Simulation summary

PuSc₄ (space group Amm2) / PBE / net magnetic moment: 0.0 μB per atom
Th₅Pt₂In₄ (space group Pbam) / r2SCAN / density: 11.35 g/cm³ / energy above competing phases: 23 meV/atom / cohesive energy: 5.36 eV/atom / states at Fermi level: 0.69 per eV per atom
CsNaCaSiO₄ (space group I-4) / r2SCAN / volume: 16 Å³ per atom
CoTiO3 (space group R3c) / HSE06 / band gap by HSE06: 3.41 eV [measured: CoTiO3 (R-3): band gap = 2.28 eV]
UAu₂Be₂ (space group Fmmm) / PBE / density: 12.73 g/cm³ / energy above competing phases: 105 meV/atom / cohesive energy: 4.08 eV/atom / states at Fermi level: 1.11 per eV per atom
Ba₂AgWO₆ (space group I4/mmm) / r2SCAN / volume: 15 Å³ per atom
CsWOF₅ (space group Imm2) / r²SCAN+rVV10 / volume: 23 Å³ per atom
Rh₈Zn (space group I4/mmm) / r2SCAN / density: 11.90 g/cm³ / energy above competing phases: 58 meV/atom / cohesive energy: 5.04 eV/atom / states at Fermi level: 1.25 per eV per atom